First-principles data

* Cs3Ag2Cl3Br2 in I4/mmm: GGA-PBEsol volume 35.3 Å³/atom
* Hf2ZrNbN4 in P-6m2: r²SCAN density of states within about 0.4 eV of the Fermi level 0.333 states/eV per atom